Simulation summary

An inhibitor layer of (dimethylamino)trimethylsilane (bound by SiMe3(NMe2) + H* → SiC3H9* + C2H7N) on (0001) facet of hexagonal La₂O₃ bearing 10.0 hydroxyl (OH) groups per square nanometer (1.20 nm² cell) was studied in optB88-vdW//r2SCAN+rVV10 (remark: r2SCAN+rVV10 missed its lab check on layers' densities and losses; the slab has a lower form; this layer may not form), where its saturation coverage (until sites run out or further molecules gain over 0.5 eV less than the first) equals 2.5 molecules per nm².
Antimony replacing silicon at the intrinsic stacking fault on the (111) plane in Si (silicon) in Fd3̄m (charge 0, with its carrier, as in a heavily doped crystal, relative to its site in the bulk) was studied in r2SCAN (VASP) (remark: not checked against measurements; may be wrong, to judge by measurements), where its site energy (0.4 Å from the fault's middle, in hexagonal stacking) equals -0.069 eV, its site energy (2.8 Å from the fault's middle, in hexagonal stacking) equals -0.036 eV, its site energy (3.6 Å from the fault's middle, in cubic stacking) equals -0.017 eV, its site energy (5.9 Å from the fault's middle, in cubic stacking) equals 0.006 eV and its site energy (9.8 Å from the fault's middle, in cubic stacking) equals -0.001 eV.
Within r2SCAN on HSE06 geometries, Mg on Ga's site in β-Ga2O3 in C2/m (charge 0, spin 1/2, on the Ga site with 6 O at a mean 2.00 Å, about C1 symmetry, nucleus: O with 3 Ga at 1.85 to 1.93 Å, 2.78 Å from the atom with the most spin) is found to have a quadrupole coupling eQVzz/h of ¹⁷O of 6.25 MHz and a net spin on the atom (in its Voronoi cell) of 0.040 electrons.
Within GGA-PBEsol, the band of the antisymmetric deformation of CH3 bonded to Si (6 modes per cell) at the reacting site after the step O-H* + SiMe3Cl → O-SiMe3* + HCl on hydroxylated m-HfO₂(1̄11) with 2.3 terminal and 2.3 bridging OH groups per nm² (1.3 nm² cell) (remark: not checked against measurements; the product may have lower forms) is found to have an infrared intensity (per cell, field normal to the surface) of 7.2 km/mol.
Within LDA, the polar Pca2₁ phase of Hf₀.₅Zr₀.₅O₂ doped with N on 9.38% of anion sites and compensated by vacancies on 4.69% of O sites (stress-free, one quasi-random Hf16Zr16O55N6 cell, single domain, axis 1 the long one and 3 along the polarization as counted from fluorite) (remark: not checked against measurements; the polar phase is strongly distorted; a more distorted form of the stress-free polar phase is lower) is found to have an elastic constant C11 of 373 GPa, an elastic constant C22 of 424 GPa, an elastic constant C33 of 398 GPa, an elastic constant C23 of 150 GPa, an elastic constant C13 of 131 GPa and an elastic constant C12 of 163 GPa.
RhCl(PF3)2 adsorbed on Si-terminated MnP-type RhSi(011) (axes b < a < c) was studied in rev-vdW-DF2, where its zero-point energy change on adsorption equals -0.01 eV, its net Bader charge on the adsorbate equals -1.01 e, its work function change on adsorption (one adsorbate per 1.58 nm²) equals 0.34 eV and its highest harmonic wavenumber of the adsorbate equals 840 cm-1.
An N atom (in C4H13N2Si; bonded to 2 C and Si) of the adsorbed product of the step O-H* + SiH(NMe2)3 → O-SiH(NMe2)2* + HNMe2 on amorphous SiO2 with 4.1 OH per nm² (coverage 0.69 per nm²) was studied in HSE06 ΔSCF on r2SCAN+rVV10 geometries (remark: not checked against measurements; one small patch, and a learned potential made the glass; the surface is metastable, as it has a lower form; the product may have lower forms), where its core-level N 1s binding-energy shift (relative to N bonded to 2 C and Si in gaseous SiH(NMe2)3) equals 0.36 eV.
Within RPBE + defect scattering theory, a H interstitial in CuAl in C2/m (cell with β = 125°) (remark: not checked against measurements) is found to have a residual resistivity in the dilute limit (averaged over directions) of 2.22 μΩ cm per at.%.
Si-site P in β-silicon nitride (charge -2, spin 1/2, about C1 symmetry, nucleus: N with 3 Si at 1.72 to 1.75 Å, 3.04 Å from the atom with the most spin) was studied in PBEsol on HSE06 geometries (remark: this charge is never the stable one), where its isotropic ¹⁴N hyperfine coupling a equals 3.54 MHz, its axial ¹⁴N hyperfine coupling b (A∥ = a + 2b) equals 1.68 MHz, its quadrupole coupling eQVzz/h of ¹⁴N equals -2.30 MHz and its net spin on the atom (in its Voronoi cell) equals 0.043 electrons.
Within rev-vdW-DF2, the dissociation of adsorbed CF₂ into adsorbed CF and F on C-precovered Ru(0001) (3.9 C atoms per nm²) (1.02 nm² cell) (remark: the search may have missed a lower arrangement of the layer) is found to have a F-C distance in the transition state (breaking bond) of 1.84 Å, a magnitude of the transition state's imaginary frequency (rigid slab) of 287 cm-1, a net Bader charge on the adsorbate in the transition state of -0.64 e and a zero-point correction to the forward barrier of -0.03 eV.
The initial uptake of dicarbonyl(cyclopentadienyl)(ethyl)ruthenium with no inhibitor on bare ruthenium(0001) versus amorphous HfO₂, OH coverage 6.7 nm⁻² (precursor at 10 Pa) was studied in transition-state theory on r2SCAN+rVV10 (no better than guessing on published processes) (remark: this method missed its lab check on sticking probabilities; first steps on ideal surfaces, not a film's selectivity; one patch of a glass that a learned potential made; this approach missed its lab check on selectivity; uptake on HfO2 may be too high; uptake on Ru(0001) may be too high), where its log10 of the uptake rate on Ru(0001) over that on HfO2 (150 °C) equals 9.5, its log10 of the uptake rate on Ru(0001) over that on HfO2 (250 °C) equals 8.8 and its log10 of the uptake rate on Ru(0001) over that on HfO2 (350 °C) equals 8.3.
Within B2GP-PLYP-D3(BJ)//ωB97X-D3(BJ), gas-phase SiH(NSi₂H₆) fragmentation yielding SiH and NSi₂H₆ (remark: not checked against measurements) is found to have a bond dissociation energy at 0 K of 4.70 eV.